DFT results

Formula & Symmetry & System & Theory & Remark & Result \\
\hline
ScCoSn$_{4}$ & Fmmm & Rh$_{Co}$, sublattice concentration 1/4 & r²SCAN+rVV10 & - & average DOS within approximately ±0.4 eV of the Fermi level 0.464 states/eV per atom \\
ScBr2I & C2/m & sheet, 2 layers & rVV10 & - & ionization energy 6.75 eV \\
LiCl2 & P-1 & (100) surface, 10.5 Å film & SG4 & doubtful: it includes the strain energy of another functional's geometry & surface energy 0.09 J/m^2 \\
ZrTiN & Pmmn & Hf$_{Zr}$, 12.5% Hf doping & DFT-HSE06 & - & average DOS within approximately ±0.4 eV of the Fermi level 0.500 states/eV per atom \\